DFT results

1. atomic F adsorbed on graphite(0001), coverage 0.77 per nm²: rev-vdW-DF2//r²SCAN+rVV10 (remark: not checked against measurements) ΔE_ads (negative means binding) -1.90 eV, ΔE_ads relative to ½ F2(g) -0.72 eV
2. GaF3(01-12) plus one GaF3 unit, reaction Ga* + 3 F* + SiCl4(g) → GaF2Cl(g) + SiFCl3(g) at the added Ga atom (originally bonded to 6 F), 2.01 nm² cell: rev-vdW-DF2//r²SCAN+rVV10 (remark: r2SCAN+rVV10 missed its lab check on which materials etch) energy of the overall reaction per atom removed 1.28 eV
3. polar orthorhombic (Pca21) HfO2, (011) film at -3% biaxial strain, uniform polarization reversal with the polar and spacer layers swapping roles: r²SCAN+rVV10 (remark: not checked against measurements) activation barrier for ferroelectric switching 66.0 meV per formula unit, Ps along c (ΔP/2) 59.9 μC/cm², out-of-plane Ps 43.6 μC/cm²
4. otherwise H-terminated 4H-SiC(000-1) with bilayer steps, reaction NH3(g) → NH2* + H* (dissociative adsorption) at two neighbouring atoms of a step's edge (bare Si and bare Si), 2.62 nm² cell: RPBE//r²SCAN+rVV10 (remark: not checked against measurements; a structure isn't fully relaxed; its electronic state is in doubt) adsorption energy before reaction, E(adsorbed) − E(separated) -0.62 eV, reaction energy from separated reactants to product -2.78 eV
5. Zr5Sb3Se (No. 193), r2SCAN structure: r²SCAN + SOC mean Fermi velocity vF 3.46 ×10⁵ m/s
6. the fourth transition state in the aqueous cleavage of the Si-O bond of SiF3-OSi(OH)2F (a cluster model of SiO2) by H3PO4, 3 further explicit waters, etchant at 1 mol/L, associative path; at this point: Si-O breaks and H transfer: ωB97M-V/SMD//B3LYP-D4 Wiberg bond index of the Si–O bond to the leaving group 0.11, IAO net charge q(Si) of the central atom 2.01 e, partial charge on the leaving oxygen from intrinsic atomic orbital analysis -0.87 e
7. TiCl4 on a fluorinated rutile TiO2(110) slab with 5.2 terminal and 5.2 bridging F per square nanometre, coverage 0.87 per nm², intact: r²SCAN+rVV10 (remark: the surface is metastable, as it has a lower form) min. nonbonded d(Ti···F), Ti in adsorbate, F in surface 3.07 Å, largest change in Ti-Cl bond length on adsorption 0.011 Å
8. amorphous SiO2 film surface with an areal OH density of 4.1/nm², reaction O-[C5H15N2Si]* + MoCl5 → O-MoCl4* + [C5H15N2Si]Cl at a full inhibitor layer of tris(dimethylamino)(methyl)silane (bound by SiMe(NMe2)3 + H* → SiC5H15N2* + C2H7N; 1.4 per nm²), 1.45 nm² cell, gas at 10 Pa: transition-state theory on HSE06-D3(BJ)//r²SCAN+rVV10 (remark: not checked against measurements; its electronic state is in doubt; one patch of a glass that a learned potential made; the adsorbed precursor is ionized, so this holds only at about one per cell; the slab has a lower form; with estimated vibrations) log10 of the first-order rate constant for reaction of the adsorbed species, in s⁻¹, at 400 °C -2.2
9. NH2 coadsorbed with acac on Rh(111) (acac preadsorbed at 1.3 nm⁻²), 1.57 nm² cell, acac: acetylacetonate: RPBE//rev-vdW-DF2 (remark: the same calculation in rev-vdW-DF2 missed its lab check on clean surfaces) ΔEf [NH3(g)/H2(g) reference] 0.11 eV
10. non-crystalline In–Ga–Zn oxide with [In]:[Ga]:[Zn] = 2:1:1, Ga atom (bonded to 4 O; 3.41 Å from the defect) at an O vacancy holding two H (charge 0; as two H on metals; the missing O was bonded to 1 In, 1 Ga and 2 Zn; nearest metals In at 1.9 Å, Ga at 2.0 Å, Zn at 2.1 Å, Zn at 2.2 Å and Zn at 3.6 Å): LAK on r²SCAN geometries (remark: such values missed their lab check; a learned potential made the glass) C_Q (e²qQ/h) of ⁷¹Ga -19.7 MHz
11. O vacancy in amorphous SiO2 stack with TiN(001) electrodes and 1.7 extra O per nm², 1.9 Å from the electrode's outer plane at interface 2, at a site bonded to 1 Si + 1 Ti, 8.6×10¹³ per cm²: LAK (remark: one site in one model) Bader electrons gained by the electrode from the defect 0.14
12. reaction IrCl(CO)3(g) + 3/2 SiH2Cl2(g) → IrSi(s) + 1/2 SiCl2(g) + 3 CO(g) + 3 HCl(g): optB88-vdW//rev-vdW-DF2 (remark: this method missed its lab check, putting depositions too far uphill) ΔE_elec of reaction 2.92 eV, reaction free energy at 200 °C with each gas at 1 bar 0.17 eV, reaction free energy at 300 °C with each gas at 1 bar -0.35 eV, reaction free energy at 400 °C with each gas at 1 bar -0.87 eV
13. β-Si3N4(0001) with 6.0 × 10^14 cm⁻² NH2 and 6.0 × 10^14 cm⁻² NH, etch step (*N)SiF3 + PF5(g) → *N(PF4) + SiF4(g) (PF5 breaking the last Si-N back bond; once the site has reacted with 2 HF; the site also has a dative bond), 1.50 nm² cell: ωB97M-V//r²SCAN+rVV10 (remark: r2SCAN+rVV10 missed its lab check on barriers; a higher saddle may lie on the way; other bonds change too; the reference surface relaxed to a lower form) energy barrier from the adsorbed state 1.67 eV, transition-state energy relative to the separated reactants 1.35 eV, overall activation energy with desorption included, taken as the largest climb from any state to a later one 1.67 eV
14. amorphous In-Ga-O with In:Ga = 1:1, Ga atom (bonded to 4 O; 2.80 Å from the defect) at interstitial H (charge +1; as a hydroxyl; nearest metals In at 2.7 Å, Ga at 2.7 Å, In at 2.7 Å, Ga at 2.8 Å and In at 2.9 Å): LAK on r²SCAN geometries (remark: such values missed their lab check; a learned potential made the glass; includes a lasting rearrangement of the glass) C_Q (e²qQ/h) of ⁷¹Ga 6.7 MHz
15. Al7BN8 (Cm), Ta on Al's site, an ordered alloy, on the 4b site with 4 N neighbours at a mean 1.90 Å: r²SCAN with HSE06 band edges (remark: such peaks were too low in GaN) Eem (radiative h⁺ capture, initial charge +1) 1.97 eV
16. non-crystalline In–Ga–Zn oxide with [In]:[Ga]:[Zn] = 4:1:1, H atom (of a hydroxyl; nearest O at 1.015 and 1.57 Å; its O has Zn at 2.05 Å (which has 4 O), In at 2.16 Å (6 O), In at 2.16 Å (6 O)) at interstitial H (charge +1; as a hydroxyl; nearest metals Zn at 2.2 Å, Zn at 2.3 Å, In at 2.7 Å, In at 2.7 Å and In at 2.8 Å): LAK on r²SCAN geometries (remark: such values missed their lab check, which had only other elements; a learned potential made the glass; includes a lasting rearrangement of the glass) ²H quadrupolar coupling constant (C_Q) 0.157 MHz, asymmetry ηQ of the quadrupole coupling tensor 0.06
17. HfN (hafnium nitride) (No. 225), H interstitial (H_{i}), most stable site, H next to 4 Hf and 4 N: DFT-r2SCAN ħω_min of the three H normal modes (frozen host) 184 meV, ħω_2 of H in the frozen host (ω1 ≤ ω2 ≤ ω3) 184 meV, vibrational quantum hν of H in a rigid host (stiffest of three modes) 184 meV
18. nitrogen vacancy near the Al2O3/GaN(0001) interface, 4.1 Å into the GaN from interface 1, the Ga face, (0001), of GaN against Al2O3, at a site bonded to 4 Ga: TASK (remark: one site in one model; a metastable level in HSE06; the same calculation in HSE06 missed its lab check) +3/+2 trap level above the GaN valence band edge 0.03 eV
19. dissociative electron attachment to gas-phase CH2FCH=CH2 giving H⁻ + CHFCHCH2, parent molecule: 3-fluoropropene: r²SCAN-D4//ωB97X-D3(BJ) (remark: not checked against measurements) 0 K thermochemical limit for the reaction 2.55 eV
20. ferroelectric Pca2_1 Hf0.5Zr0.5O2(001) film sandwiched between W(110) electrodes under short-circuit conditions, 8 cation planes thick, ordered alloy, bcc W strained to fit the film, abrupt single-domain model, polarization counted from cubic fluorite, with 1/2 O removed for each outermost cation at its top interface, polarized toward the top interface: r²SCAN+rVV10 (remark: not checked against measurements; includes any change in the interface's reconstruction) formation energy of the O-deficient interface from the stoichiometric one, referenced to O2 at 0 K without correction 4.84 eV per O removed
21. Co native oxide surface model: wurtzite CoO(0001), 5.7 OH/nm², all bridging, reaction Ru(EtCp)2 → C14H17Ru* + H* (by C-H scission, and then H2O leaves to the gas; Ru(EtCp)2 = bis(ethylcyclopentadienyl)ruthenium) at a full inhibitor layer of aniline (bound by aniline + OH* → C6H6N* + H2O; 3.6 per nm²), less one molecule per cell,, 1.40 nm² cell: optB88-vdW//r²SCAN+rVV10 (remark: not checked against measurements; an unconfirmed saddle; the reference layer relaxed to a lower form; this method nearly closes the oxide's gap) transition-state energy relative to the separated reactants 0.67 eV, reaction barrier from the adsorbed state 2.05 eV, transition-state destabilization by the inhibitor (positive if raised), inhibited minus uninhibited surface at their respective best sites 0.70 eV
22. bare Mo(110) slab, reaction GaMe3 → C3H8Ga* + H* (by C-H scission; GaMe3 = trimethylgallium) at a full inhibitor layer of butanethiol (bound by BuSH → C4H9S* + ½ H2; 5.9 per nm²), less one molecule per cell,, 1.54 nm² cell: optB88-vdW//r²SCAN+rVV10 (remark: not checked against measurements; the top may be a constrained point on the way into the layer) transition-state energy relative to the separated reactants 0.57 eV, transition-state destabilization by the inhibitor (positive if raised), inhibited minus uninhibited surface at their respective best sites 1.65 eV
23. polycrystalline face-centred cubic Au wire with a 1-nm nonconductive liner, trench twice as deep as wide, 295 K, diffuse walls, grain length a third of the conductor's width: PBEsol + a Boltzmann-Landauer line model (remark: not checked against measurements; some of the line model's inputs missed their lab checks; the grain boundaries' resistance may not be converged; the grain boundaries' resistance may depend on the cell) interconnect line resistance per unit length, trench width 12 nm 690 Ω/μm
24. amorphous In-Zn-O with In:Zn = 1:5, Zn atom (bonded to 5 O; 3.98 Å from the defect) at an O vacancy holding one H (charge +1; as H on metal; the missing O was bonded to 1 In and 4 Zn; nearest metals Zn at 1.8 Å, Zn at 2.2 Å, In at 2.2 Å, Zn at 2.6 Å and Zn at 2.7 Å): DFT-r2SCAN (remark: such values missed their lab check; a learned potential made the glass) ⁶⁷Zn quadrupolar coupling constant C_Q 11.5 MHz, asymmetry ηQ of the quadrupole coupling tensor 0.65
25. germanium (100) surface, initially bare with p(2×2) buckled dimers, with 6.3 × 10¹⁴ O atoms/cm² adsorbed, 1.28 nm² cell: r²SCAN+rVV10 (remark: a rebuilt layer, which a real surface needn't reach) Bader charge state (average net charge) of newly added O attached to 2 Ge -1.25 e, mean O-Ge bond length for added oxygen bonded to 2 Ge 1.785 Å
26. phosphorus-doped oxide (PSG) with 1 P per 8 Si (Si32P4O74 cell), reaction P-O + H2O → P-OH + H-O of one molecule with one P-O bond, at one 1.59 Å bond picked as typical, with the attacked P bonded to 4 O, and the leaving O to 2 P at an angle of 133° to the bond: PBE0-D3(BJ) on r²SCAN+rVV10 geometries (remark: the glass is a bond-switching model) calculated supercell bandgap at the Γ point prior to insertion of the molecule 7.79 eV, calculated cell bandgap at the Γ point with the molecule adjacent, prior to reaction 7.53 eV, calculated Eg (supercell, Γ, product state) 7.77 eV
27. wurtzite Al0.75Sc0.25N with zirconium substituted on 18.8% of cation sites and a compensating cation-vacancy concentration of 6.25% of cation sites, stress-free, one quasi-random Al24Sc12Zr9N48 cell: DFT-HSE06 (remark: the same calculation in r2SCAN+rVV10 missed its lab check) εxx^∞ (x ⊥ c) 5.24, optical dielectric constant along the c-axis 5.56
28. Ti2AlC (No. 194), V_Ti–O complex: DFT-r2SCAN (remark: not checked against measurements; the lone vacancy reconstructs, with one Al atom moved from its own site to a site of Ti) common logarithm of the vacancy content per matrix atom that puts half of the O in O–vacancy complexes at 100 °C -9.8, common logarithm of the vacancy content per matrix atom that puts half of the O in O–vacancy complexes at 400 °C -5.7, common logarithm of the vacancy content per matrix atom that puts half of the O in O–vacancy complexes at 800 °C -3.8
29. perovskite PbTiO3, (001) film at +2% biaxial strain, space group Amm2, pseudocubic axes a ≤ b: DFT-PBEsol (remark: the same calculation in PBEsol on the r2SCAN+rVV10 structure missed its lab check) aa component of the electronic dielectric tensor 7.04, ε∞ along b 7.04, c-axis electronic dielectric constant 7.48
30. W(110) (clean surface), surface W atom (bonded to H and 10 W; level with the adsorbate-free surface's top heavy atom; one of 3 alike) beside adsorbed atomic H, coverage 0.88 per nm²: r²SCAN ΔSCF on r²SCAN+rVV10 geometries (remark: its lab check passed, but had no case like this) W 4f7/2 BE (vs. EF, one-point calibration to experiment) 31.23 eV, ΔEB(W 4f7/2) relative to the substrate line -0.16 eV, W 4f7/2 initial-state shift vs. the substrate line 0.02 eV, W 4f7/2 core-level shift from the substrate line (final-state part only) -0.18 eV
31. amorphous In-Ga-Zn oxide (In:Ga:Zn = 1:1:4), O atom (bonded to 1 In and 3 Zn; 3.00 Å from the defect) at an O vacancy holding two H (charge 0; as two H on metals; the missing O was bonded to 1 Ga and 2 Zn; nearest metals Zn at 1.8 Å, Zn at 1.9 Å, Ga at 2.4 Å, Zn at 3.3 Å and Ga at 3.3 Å): HSE06 on r²SCAN geometries (remark: such values missed their lab check; a learned potential made the glass) C_Q (e²qQ/h) of ¹⁷O 1.68 MHz
32. reaction Al(N(CH3)2)(acac)* → Al(acac)* + N(CH3)2* on Al-terminated θ-CuAl2(001), acac: acetylacetonate: harmonic transition-state theory on RPBE//rev-vdW-DF2 base-10 logarithm of the forward reaction rate constant in s⁻¹ at 200 °C 0.7, base-10 logarithm of the forward reaction rate constant in s⁻¹ at 300 °C 2.9, base-10 logarithm of the forward reaction rate constant in s⁻¹ at 400 °C 4.4